Computed values

We ran PET-MAD-S 1.6 (machine-learned potential) on half-Heusler HfPtGe(110) (F-43m) (10.8 Å slab) and found that its surface energy per unit area is 2.12 J m-2.
We ran DFT (PBE) on the (0001) surface of Pt2Si3 (P63/mmc) (6.0 Å film) and found that its surface energy per unit area is 1.15 J m-2.
When the (11-20) surface of Mg2SSe (R3m) (8.3 Å film) is calculated with MACE-MPA-0 (machine-learned potential), the surface energy per unit area is 0.48 J m-2.
We ran DFT-LDA on tetragonal HfTiO4(100) (I-4m2) (7.7 Å slab) and found that its surface energy per unit area is 0.94 J m-2.
When half-Heusler LiMgAs(110) (8.8 Å slab) is calculated with DFT (PBE), the surface energy per unit area is 0.64 J m-2.
When the (010) surface of WMo (Cmmm) (4.4 Å film) is calculated with vdW-DF (remark: doubtful: it includes the strain energy of another functional's geometry), the surface energy per unit area is 2.84 J m-2.
When trigonal TaSi3C4(11-20) (P3m1) (7.8 Å slab) is calculated with DFT (PBEsol), the surface energy per unit area is 2.39 J m-2.
When hexagonal ZnTe(11-20) (P6_3mc) (8.6 Å slab) is calculated with DFT (PBEsol), the surface energy per unit area is 0.29 J m-2. Measurements on ZnTe (F-43m) find a surface energy of 0.56 J/m² ((110) face, fracture energy, fracture experiments).
We ran PET-OMat-S+D3(BJ) (machine-learned potential) on orthorhombic Ag2S(100) (Cmcm) (4.6 Å slab) and found that its surface energy per unit area is 0.56 J m-2.
We ran PET-OMat-S (machine-learned potential) on tetragonal NbGeSb(100) (P4/nmm) (3.7 Å slab) and found that its surface energy per unit area is 1.29 J m-2.
We ran DFT (PBEsol) on rhombohedral Ca2N(11-20) (R-3m) (5.3 Å slab) and found that its surface energy per unit area is 0.95 J m-2.
We ran EAM (force field) on monoclinic NiCu4(100) (C2/m) (10.7 Å slab) and found that its surface energy per unit area is 2.32 J m-2.
We ran DFT-LDA on trigonal HgZnSe2(11-20) (P3m1) (8.3 Å slab) (remark: doubtful: it includes the strain energy of another functional's geometry) and found that its surface energy per unit area is 0.29 J m-2.
We ran revTPSS on the (100) surface of rutile SnO2 (P42/mnm) (12.1 Å film) (remark: doubtful: it includes the strain energy of another functional's geometry) and found that its surface energy per unit area is 1.28 J m-2.
When the (111) surface of Ni3Si (Pm-3m) (4.0 Å film) is calculated with DFT (PBEsol), the surface energy per unit area is 2.17 J m-2.
We ran DFT (PBEsol) on the (100) surface of In2GaAl2Sb5 (Imm2) (9.1 Å film) (remark: doubtful: it includes the strain energy of another functional's geometry) and found that its surface energy per unit area is 0.54 J m-2.
When the (001) surface of Hf2Au (I4/mmm) (11.5 Å film) is calculated with PW91 (remark: doubtful: it includes the strain energy of another functional's geometry), the surface energy per unit area is 2.70 J m-2.
When wurtzite MgSe(11-20) (P6_3mc) (4.2 Å slab) is calculated with PW91 (remark: doubtful: it includes the strain energy of another functional's geometry), the surface energy per unit area is 0.43 J m-2.
We ran DFT (r2SCAN) on orthorhombic W2Mo(110) (Cmme) (6.4 Å slab) (remark: doubtful: it includes the strain energy of another functional's geometry) and found that its surface energy per unit area is 3.69 J m-2.
When monoclinic LiAsSe2(110) (C2/m) (5.4 Å slab) is calculated with DFT (PBEsol), the surface energy per unit area is 0.14 J m-2.
When the (101) surface of θ-Al2Cu (I4/mcm) (5.7 Å film) is calculated with EAM (force field), the surface energy per unit area is 1.22 J m-2.
When Pt2Mo-type VNi2(001) (18.8 Å slab) is calculated with DFT (PBEsol), the surface energy per unit area is 3.07 J m-2.
We ran DFT (r2SCAN) on orthorhombic ZrTi2N3(010) (Immm) (4.4 Å slab) (remark: doubtful: it includes the strain energy of another functional's geometry) and found that its surface energy per unit area is 1.44 J m-2.
We ran DFT (PBEsol) on the (001) surface of ε-FeSi (P213) (11.1 Å film) (remark: doubtful) and found that its surface energy per unit area is 2.70 J m-2.